Computed values

Crystal & System & Method & Remark & Nuclear quadrupole coupling constant C_Q of ¹⁷O [MHz] \\
\hline
amorphous InGaZnO$_{4}$ with a low mass density of 4.75 g cm⁻³ & O atom (bonded to 1 In and 2 Ga; 2.60 Å from the defect) at an O vacancy holding one H (charge +1; as H on metal; the missing O was bonded to 1 In and 2 Ga; nearest metals In at 2.0 Å, Ga at 2.7 Å, Ga at 2.9 Å, Zn at 3.2 Å and Zn at 3.3 Å) & LAK on r2SCAN geometries & such values missed their lab check; a learned potential made the glass; includes a lasting rearrangement of the glass & 5.15 \\